formula  symmetry  case  functional  result
ordered Si₀.₅Ge₀.₁₂₅Sn₀.₃₇₅  R3m, #160  -  DFT-LDA  D(E) averaged from about 0.2 eV below to about 0.2 eV above E_F 0.194 states/eV per atom
Ti2NbB2  P4/mbm  on the lattice of Ti2VB2  BEEF-vdW  D(E) averaged from about 0.2 eV below to about 0.2 eV above E_F 0.824 states/eV per atom
Hf₄CN₃  Cmmm, #65  -  DFT (r2SCAN)  D(E) averaged from about 0.2 eV below to about 0.2 eV above E_F 0.260 states/eV per atom
SrIrRh  Imma  -  WC  D(E) averaged from about 0.2 eV below to about 0.2 eV above E_F 1.046 states/eV per atom
Sc₂IrZn  Fm3̄m, #225  -  HISS  D(E) averaged from about 0.2 eV below to about 0.2 eV above E_F 0.408 states/eV per atom; mean carrier speed at the Fermi energy 6.467 10⁵ m/s
Nb₃W₂Mo  P2/m, #10  uniaxially strained by +1.5% along [001]  DFT (r2SCAN)  D(E) averaged from about 0.2 eV below to about 0.2 eV above E_F 0.627 states/eV per atom; E(ε) − E(0) 2.420 meV atom⁻¹; uniaxial tensile stress (negative in compression) 2.870 GPa
Ta4C  I41/amd  -  optB88-vdW  D(E) averaged from about 0.2 eV below to about 0.2 eV above E_F 0.549 states/eV per atom
CuSn2  C2/m  -  hybrid DFT (HSE06)  D(E) averaged from about 0.2 eV below to about 0.2 eV above E_F 0.350 states/eV per atom